First-principles data

According to r²SCAN+rVV10, K₂NaBiBr₆ (#14) has an electron m* (∥ b) of 0.66 m_e, a mn* at 25° to the bc-plane normal of 1.3 m_e and a conduction-band effective mass at 5° from [10−1] of 1.9 m_e.
At the DFT (r2SCAN) level, Hf₃NbSn₂C₂ (#156) shows an occupied Sn 5p band centre relative to EF of -3.50 eV, a C 2p electron count per atom (filled states) of 3.3 and an occupied C 2p band centre relative to EF of -4.11 eV.